DFT results

compound; space group; measured; theory; energy of formation [eV per atom]
AgCuCdSnSe4; I-4; -; r2SCAN+rVV10; -0.40
Ag2SnTe2Se; Cmc21; -; r2SCAN+rVV10; -0.15
sodium lithium magnesium oxide Na2Li4Mg10O13; R-3m; -; r2SCAN+rVV10; -2.57
intermetallic Ir6BeGa4Al; P4mm; -; r2SCAN; -0.58
GeV2MoO10; P21; -; r2SCAN+U; -2.08
yttrium manganese silicide Y3MnSi5; P-62m; -; r2SCAN; -0.66
Ti9O2N4; P-3c1; -; r2SCAN; -1.85
Ca2LaBi2OSe5; P3m1; -; r2SCAN+rVV10; -1.65
thulium vanadium oxide Tm2V2O7; Fd-3m; -; HSE06; -3.19
CsMgTeBr; P21/c; -; r2SCAN; -1.50
TaO2I; Cmcm; -; r2SCAN; -2.35
barium titanium oxide Ba3TiO5; P4/ncc; -; r2SCAN+U; -3.21
Co2Ni3Te; P63/m; -; r2SCAN; -0.01
Ga2B2O5; C2/c; -; HSE06; -2.08
GaSi2As; Pmn21; -; r2SCAN; -0.18
barium selenide BaSe3; P-421m; -; r2SCAN+rVV10; -1.27
ilmenite MgTiO3; -; formation enthalpy = -1572.8 kJ/mol (geikelite, 298.15 K); r2SCAN+U; -3.25
tin sulfide SnS2; I-42d; SnS2 (P-3m1): formation enthalpy = -167 kJ/mol, or -0.577 eV/atom (298 K); r2SCAN+rVV10; -0.41
Ba2CuMgO2TeF; P4/nmm; -; HSE06+D3; -2.46
Zn12As7Te2; C2/m; -; PBEsol; -0.13
ordered In0.5Al0.5F2; Cmcm; -; r2SCAN; -3.18
intermetallic Sc6RuSn2; P-62m; -; r2SCAN; -0.59
sodium titanium sulfide Na2TiS3; C2/m; -; r2SCAN+rVV10; -1.52
ScTiRu4Al4; Cmmm; -; r2SCAN; -0.76
Cu24Al7Sn; I4/mmm; -; r2SCAN; -0.16
tantalum sulfide Ta2S; P4/nmm; -; r2SCAN+rVV10; -0.70
A15 Zr3Sn; -; -; r2SCAN; -0.40
K6Si2H5S4Cl; I4; -; HSE06; -0.91
NaMgZnBeScSe5; R3m; -; r2SCAN; -1.33
copper mercury aluminum selenide CuHg2AlSe4; I-4; -; HSE06+D3; -0.51
uranium rhenium boride UReB4; R-3m; -; r2SCAN; -0.42
intermetallic W2Co; P42/mnm; -; r2SCAN; 0.14